Computed values

HSE06 ΔSCF on r2SCAN+rVV10 geometries run on amorphous SiO₂ surface with OH at an areal density of 4.1 nm⁻², Si atom (bonded to 2 Cl, and to O of the surface) of intact adsorbed SiCl2, areal coverage of 0.69 per square nanometer (remark: not checked against measurements; one small patch, and a learned potential made the glass; the surface is metastable, as it has a lower form; at best metastable, as a reacted form is lower) finished: Si 2p3/2 binding energy shift relative to Si bonded to 2 Cl in gas-phase SiCl₂ = -1.42 eV
HSE06 ΔSCF on r2SCAN+rVV10 geometries run on clean (0001) face of Al₂O₃ in the alpha phase, Si atom (bonded to H and 3 C) of intact adsorbed SiHMe3, areal coverage of 0.73 per square nanometer (remark: not checked against measurements; at best metastable, as a reacted form is lower) finished: core-level Si 2p3/2 binding-energy shift (relative to Si bonded to H and 3 C in gaseous SiHMe3) = 0.40 eV
RPBE ΔSCF on r2SCAN+rVV10 geometries run on clean (100) surface of TiN, Si atom (bonded to 3 H and N; one of 2 alike) of intact adsorbed trisilylamine, areal coverage of 0.86 per square nanometer (remark: not checked against measurements; at best metastable, as a reacted form is lower) finished: Si 2p3/2 XPS chemical shift vs. Si bonded to 3 H and N in the free SiH₃(NSi₂H₆) molecule, corrected by adding the work function of the surface without the adsorbate = -2.37 eV
RPBE ΔSCF on r2SCAN+rVV10 geometries run on bare (110)-oriented molybdenum surface, Si atom (in ClH2Si; bonded to 2 H and Cl, and to 3 Mo of the surface) of the adsorbed product of the step SiH2Cl2 → SiH2Cl* + Cl*, areal coverage of 0.89 per square nanometer (remark: not checked against measurements; the product may have lower forms) finished: vacuum-referenced Si 2p3/2 binding-energy shift (work function of the adsorbate-free surface added) vs. gas-phase SiH₂Cl₂ (Si bonded to 2 H and 2 Cl) = -3.89 eV
PBEsol ΔSCF on r2SCAN+rVV10 geometries run on amorphous InGaZnO₄ surface with OH at an areal density of 6.9 nm⁻², Si atom (in C3H9Si; bonded to 3 C, and to O of the surface) of the adsorbed product of the step O-H* + SiMe3(NMe2) → O-SiMe3* + HNMe2, areal coverage of 0.86 per square nanometer (remark: not checked against measurements; one small patch, and a learned potential made the glass; the surface is metastable, as it has a lower form; the product may have lower forms) finished: Si 2p3/2 XPS chemical shift vs. Si bonded to N and 3 C in gas-phase DMATMS = -0.77 eV
PBEsol ΔSCF on r2SCAN+rVV10 geometries run on bare RuAl(110), Si atom (in C5H16NSi2; bonded to N and 2 C, and to Ru of the surface) of reacted SiMe3(NHSiMe3) (split into C5H16NSi2 (on Ru) and CH3 (on Ru)), coverage 1.00 per nm² (remark: not checked against measurements; other products may be lower) finished: core-level Si 2p3/2 binding-energy shift (relative to Si bonded to N and 3 C in gaseous SiMe3(NHSiMe3), after adding the adsorbate-free surface's work function) = -1.08 eV
PBEsol ΔSCF on r2SCAN+rVV10 geometries run on bare Ir(111), Si atom (bonded to 4 O) of intact adsorbed Si(OEt)4, coverage 0.98 per nm² (remark: not checked against measurements) finished: core-level Si 2p3/2 binding-energy shift (relative to Si bonded to 4 O in gaseous Si(OEt)4, after adding the adsorbate-free surface's work function) = 0.57 eV
HSE06 ΔSCF on r2SCAN+rVV10 geometries run on fluorinated monoclinic HfO2(001), with 7.6 bridging F per nm², Si atom (in C3H9Si; bonded to 3 C, and to O of the surface) of reacted SiMe3Cl (split into C3H9Si (on O) and Cl (on Hf)), coverage 0.95 per nm² (remark: not checked against measurements; one of several forms of this termination; the surface is metastable, as it has a lower form; other products may be lower) finished: Si 2p3/2 BE shift referenced to Si attached to 3 C and one Cl in chlorotrimethylsilane vapor = -0.49 eV
RPBE ΔSCF on r2SCAN+rVV10 geometries run on bare Ru(0001), Si atom (bonded to 3 Ru of the surface) of the adsorbed product of the step SiH2* → SiH* + H* (earlier: SiH4 dissociates at its bond to H, then the fragment gives H to the face), coverage 0.99 per nm² (remark: not checked against measurements; one H had left the Si atom beforehand, which the equation doesn't show; the product may have lower forms) finished: Si 2p3/2 binding energy shift relative to Si bonded to 4 H in gas-phase SiH₄, with the work function of the adsorbate-free surface added = -3.72 eV
r2SCAN ΔSCF on r2SCAN+rVV10 geometries run on dimerized Si(100) (2×1) with a monolayer of H, one on each dimer atom, Si atom (in C3H7Cl2Si; bonded to C and 2 Cl, and to Si of the surface) of the adsorbed product of the step Si-H* + Si(nPr)Cl3 → Si-Si(nPr)Cl2* + HCl, areal coverage of 0.85 per square nanometer (remark: not checked against measurements; the product may have lower forms) finished: core-level Si 2p3/2 binding-energy shift (relative to Si bonded to C and 3 Cl in gaseous Si(nPr)Cl3) = -2.73 eV, initial-state part of the Si 2p3/2 shift (relative to Si bonded to C and 3 Cl in gaseous Si(nPr)Cl3) = -0.82 eV, final-state (screening) part of the Si 2p3/2 shift (relative to Si bonded to C and 3 Cl in gaseous Si(nPr)Cl3) = -1.91 eV
r2SCAN ΔSCF on r2SCAN+rVV10 geometries run on β-Si3N4(0001) with 6.0 NH2 and 6.0 NH per nm², Si atom (in C4H12NSi; bonded to 2 H and N, and to N of the surface) of the adsorbed product of the step N-H* + SiH2(NHtBu)2 → N-SiH2(NHtBu)* + tBuNH2, coverage 0.67 per nm² (remark: not checked against measurements; the product may have lower forms) finished: core-level Si 2p3/2 binding-energy shift (relative to Si bonded to 2 H and 2 N in gaseous SiH2(NHtBu)2) = -1.15 eV, initial-state part of the Si 2p3/2 shift (relative to Si bonded to 2 H and 2 N in gaseous SiH2(NHtBu)2) = -0.19 eV, final-state (screening) part of the Si 2p3/2 shift (relative to Si bonded to 2 H and 2 N in gaseous SiH2(NHtBu)2) = -0.96 eV
PBEsol ΔSCF on r2SCAN+rVV10 geometries run on clean (010)-oriented NiSi surface (Pnma convention, b shorter than a and c), Si atom (bonded to H and 3 Cl, and to Si of the surface) of intact adsorbed SiHCl3, areal coverage of 0.89 per square nanometer (remark: not checked against measurements; the thin slab distorts; the surface is metastable, as it has a lower form; at best metastable, as a reacted form is lower) finished: vacuum-referenced Si 2p3/2 BE shift (WF of the adsorbate-free surface added) from Si coordinated to H and 3 Cl in SiHCl₃ vapor = -3.41 eV
r2SCAN ΔSCF on r2SCAN+rVV10 geometries run on bare (111)-oriented copper surface, Si atom (in SiH3; bonded to 3 H, and to 3 Cu of the surface; one of 2 alike) of reacted Si2H6 (split into 2 × SiH3 (on Cu)), areal coverage of 1.14 per square nanometer (remark: not checked against measurements; other products may be lower) finished: Si 2p3/2 core-level shift (CLS) referenced to Si with 3 H and one Si as neighbors in the free Si₂H₆ molecule, with the surface's pre-adsorption work function added = -2.14 eV, Si 2p3/2 XPS shift, initial-state part (ref. Si bonded to 3 H and 1 Si in Si₂H₆ gas, Φ of adsorbate-free surface added) = 0.85 eV, core-hole relaxation part of the work-function-corrected ΔEB(Si 2p3/2) w.r.t. Si attached to 3 H and Si in gas-phase Si₂H₆ (adsorbate-free surface's φ added) = -2.99 eV
r2SCAN ΔSCF on r2SCAN+rVV10 geometries run on pristine C54 TiSi₂(001), Si atom (bonded to N and 3 C) of intact adsorbed SiMe3(NMe2), areal coverage of 0.64 per square nanometer (remark: not checked against measurements; the thin slab distorts; the surface is metastable, as it has a lower form; a bond of the surface opens; the hole is probably overscreened in this small cell) finished: core-level Si 2p3/2 binding-energy shift (relative to Si bonded to N and 3 C in gaseous SiMe3(NMe2), after adding the adsorbate-free surface's work function) = -0.37 eV, final-state (screening) part of the Si 2p3/2 shift (relative to Si bonded to N and 3 C in gaseous SiMe3(NMe2), after adding the adsorbate-free surface's work function) = -1.63 eV
PBEsol ΔSCF on r2SCAN+rVV10 geometries run on bare CoSi₂(111) slab whose topmost trilayer is Si–Co–Si, Si atom (in C6H18N3Si; bonded to 3 N, and to Co of the surface) of reacted SiH(NMe2)3 (split into C6H18N3Si (on Co and Si) and H (on Co)), areal coverage of 0.91 per square nanometer (remark: not checked against measurements; other products may be lower) finished: core-level Si 2p3/2 binding-energy shift (relative to Si bonded to H and 3 N in gaseous SiH(NMe2)3, after adding the adsorbate-free surface's work function) = 0.43 eV
RPBE ΔSCF on r2SCAN+rVV10 geometries run on bare (110)-oriented tungsten surface, Si atom (in H7NSi3; bonded to 2 H and N, and to 2 W of the surface; Si-N 1.83 Å, Si-surface W 2.51 to 2.70 Å) of reacted trisilylamine (split into H8NSi3 (on W) and H (on W)), areal coverage of 0.88 per square nanometer (remark: not checked against measurements; other products may be lower) finished: Si 2p3/2 XPS chemical shift vs. Si bonded to 3 H and N in the free SiH₃(NSi₂H₆) molecule, corrected by adding the work function of the surface without the adsorbate = -2.28 eV